We ran binary-encounter-Bethe (BEB) theory on Hartree-Fock orbitals with an ωB97M-V threshold on gaseous MoO (name: molybdenum monoxide) (remark: not checked against measurements; Hartree-Fock's electronic state may differ from DFT's) and found that its total electron-impact ionization cross section at 8 eV is 0.0663 Å², its total electron-impact ionization cross section at 10 eV is 0.532 Å², its total electron-impact ionization cross section at 12 eV is 1.06 Å², its total electron-impact ionization cross section at 15 eV is 1.97 Å², its total electron-impact ionization cross section at 20 eV is 3.42 Å² and its total electron-impact ionization cross section at 30 eV is 5.13 Å².